Crystal	Space group	System	Theory	Remark	Result	experimental value
ZrMn6Ge6	P6/mmm	Ga substituting for Ge (site 2 of 3), 5.56% Ga	r²SCAN	-	electronic DOS in a window of about ±0.4 eV centered on the Fermi energy 0.362 states/eV per atom; spin polarisation in the vicinity of the Fermi level 4.33 %; net spin magnetic moment per cell 38.18 μ_B; highest spin moment of any atom 2.371 μ_B	-
InAl3P3Sb	R3m	(11-20) surface, 8.1 Å film	GGA-PBEsol	-	computed E$_{g}$ 0.94 eV	-
ordered Cd$_{0.6}$Hg$_{0.4}$Se(11-20)	R3m	8.6 Å film	HSE	-	mean nearest-neighbour distance 2.600 Å; film thickness t from the outermost nuclear positions 7.028 Å; separation of the closest pair of atoms 2.592 Å	-
InIr$_{2}$Zr(100)	I4/mmm	4.3 Å film	r²SCAN	-	surface energy 1.94 J m⁻²	-
Ga3PAsSb	Pm	-	GGA-PBEsol	-	computed electronic gap between occupied and empty levels 0.000 eV	-
AlNaSe$_{2}$	C2/m	-	GGA-PBEsol	without LO-TO splitting	highest optical phonon frequency at Γ 428 cm-1	-
ZnCu$_{2}$SiS$_{4}$	Pmn2$_{1}$	Cd-for-Zn substitution, 1 in 4	DD-PBE0	-	computed largest spacing between adjacent energy levels near the Fermi level 2.454 eV; computed electronic gap between occupied and empty levels 2.454 eV	undoped ZnCu2SiS4 (orthorhombic, wurtzite-derived, Pmn21): band gap 2.94 eV
Ag$_{2}$SiS$_{3}$	P2$_{1}$/c	Pt-for-Ag substitution (4-fold site), 12.5% Pt	GGA-PBEsol	doubtful: this method may have relaxed the cell to another structure than the given one	computed largest spacing between adjacent energy levels near the Fermi level 0.873 eV; computed electronic gap between occupied and empty levels 0.000 eV	-
SnIn$_{2}$	C2/m	-	SevenNet-0 (machine-learned potential)	-	formation energy per atom 0.00 eV per atom	-
BiAu$_{3}$Ca$_{2}$	P6/mmm	Mg-for-Ca substitution (next to 8 Au, 4 Bi and 2 Ca), 25% Mg	r²SCAN	doubtful	electronic DOS in a window of about ±0.4 eV centered on the Fermi energy 0.298 states/eV per atom	-
ordered Hf$_{1.5}$Zr$_{0.5}$C	R-3m	Nb-for-Hf substitution, 1 in 12	PET-OMat-S (machine-learned potential)	-	energy of substitution 0.40 eV	-
Al$_{5}$Ni	P-3m1	-	MACE-MPA-0 (machine-learned potential)	without LO-TO splitting	highest optical phonon frequency at Γ 302 cm-1	-
Nb$_{2}$FeO$_{6}$(010)	C2/m	5.6 Å film	GGA-PBEsol	-	conduction band minimum below the vacuum level 3.63 eV	-
GaIn$_{2}$Bi$_{2}$SbSe$_{9}$	Cm	-	PBEsol+D3(BJ)	-	hole eff. mass (directional harmonic avg.) 0.751 m_0	-
Nb$_{10}$Si$_{6}$C	P-31m	neutral Si antisite on the Nb site (site 1 of 3), 34-atom cell, from the pure elements	r2SCAN+D3(BJ)	-	formation energy 1.74 eV	-
Ag2In	Cmcm	-	HSE	-	electronic DOS in a window of about ±0.2 eV centered on the Fermi energy 0.238 states/eV per atom	-
Al$_{5}$PtCo$_{2}$Ir$_{2}$	P-1	Si-for-Al substitution (next to 6 Al, 3 Co, 4 Ir and 1 Pt), 1 in 15	GGA-PBEsol	-	energy of substitution 0.39 eV	-
Ti3Si	Cmcm	-	r²SCAN	doubtful: the cell's symmetry or starting geometry may have kept it from a lower structure	electronic DOS in a window of about ±0.4 eV centered on the Fermi energy 0.909 states/eV per atom	-
Cu$_{2}$Ge$_{3}$O$_{8}$(100)	C2/m	4.8 Å film	HSE	not the ground state	mean nearest-neighbour distance 1.857 Å; film thickness t from the outermost nuclear positions 2.984 Å; separation of the closest pair of atoms 1.838 Å	-
Y2Pt2Bi	P4/mbm	(100) surface, 7.9 Å film	AM05	doubtful: it includes the strain energy of another functional's geometry	surface energy 1.37 J m⁻²	-
TaSnTiSe$_{6}$	P3m1	Al-for-Sn substitution, 1 in 4	optB88-vdW	-	electronic DOS in a window of about ±0.4 eV centered on the Fermi energy 0.411 states/eV per atom	-
GaAgMgCa(110)	F-43m	12.2 Å film	r²SCAN	-	surface energy 0.75 J m⁻²	-
LaFBrI	R3m	Te-for-I substitution, 1 in 7	SevenNet-0+D3(BJ) (machine-learned potential)	-	energy of substitution 1.62 eV	-
ordered Si$_{0.5}$Ge$_{0.5}$(001)	P4$_{1}$22	6.9 Å film, hydrogen-capped	r²SCAN	-	conduction band minimum below the vacuum level 3.44 eV	-
PtRh$_{2}$V(100)	Ama2	4.3 Å film	r²SCAN	-	computed E$_{g}$ 0.00 eV	-
Pd$_{2}$RuTa	P4/mmm	Ni-for-Ru substitution, 1 in 8	DFT-LDA	doubtful: it includes the strain energy of another functional's geometry	energy of substitution -0.36 eV	-
Pt$_{2}$GdSi$_{2}$(100)	P4/nmm	4.2 Å film	GGA-PBEsol	-	mean nearest-neighbour distance 2.481 Å; film thickness t from the outermost nuclear positions 2.451 Å; separation of the closest pair of atoms 2.354 Å	-
Pd$_{2}$La$_{2}$O$_{5}$	P4$_{2}$/m	Au-for-Pd substitution, 1 in 8	HSE	-	energy of substitution 2.06 eV	-
CdHgZn2Te4	P-4m2	-	HSE	-	a-axis length 4.483 Å; c lattice constant 12.76 Å	-
MgHf2C	R-3m	(11-20) surface, 4.9 Å film	HSE	doubtful: it includes the strain energy of another functional's geometry	surface energy 2.25 J m⁻²	-
CsAlSe2	Ama2	(110) surface, 8.3 Å film	N12-SX	-	ionization energy 5.46 eV	-
CrF$_{5}$	Pbcm	vanadium-for-Cr substitution, 1 in 4	r2SCAN+rVV10	doubtful	a-axis length 7.540 Å; unit-cell edge length b 7.504 Å	-